First-principles data

first-order saddle point on the gas-phase protolysis pathway from In(CH$_3$)$_3$ + HI to In(CH$_3$)$_2$I + CH$_4$, singlet path; ωB97X-D3(BJ); forming H–C bond length: 1.72 Å; Mayer bond order (MBO) of the H–C bond being formed: 0.19
amorphous indium-zinc oxide (5:1 In:Zn), In atom (bonded to 4 O; 3.47 Å from the defect) at interstitial H (charge -1; as H on metal; nearest metals Zn at 1.6 Å, In at 1.9 Å, In at 2.9 Å, Zn at 3.1 Å and In at 3.5 Å); r2SCAN (remark: not checked against measurements; a learned potential made the glass; usually not the lowest form at this charge; without the cell's charged background, about 0.2 eV higher per unit of positive charge; with the core hole its sign may differ); initial-state In 1s core-level binding energy shift relative to the In average in the defect-free film: 0.04 eV; In 1s BE shift (initial state only, same atom, defective minus pristine): -0.11 eV
ordered Hf$_{0.5}$Zr$_{0.5}$O$_2$ (Pc, monoclinic), vacancy–C complex (Vac$_{O}$–C$_{O}$), polar orthorhombic phase, Hf and Zr in alternate (001) planes, charge -1, spin 1/2, on the O site with 1 Hf and 2 Zr at a mean 2.11 Å and the O site with 2 Hf and 2 Zr at a mean 2.19 Å, about C1 symmetry; DD-PBE0 on HSE06 geometries (remark: this charge is never the stable one); total spin population on the C atoms: 0.06 electrons; total spin population on the Hf atoms: 0.18 electrons; total spin population on the O atoms: 0.28 electrons; total spin population on the Zr atoms: 0.48 electrons
RhCl(PF₃)₂* + Al* → AlCl* + Rh(PF₃)₂* on RhAl(110) (mixed Al/Rh termination); optB88-vdW//rev-vdW-DF2 (remark: the same calculation in rev-vdW-DF2 missed its lab check); barrier height from the separately adsorbed reactants: 0.15 eV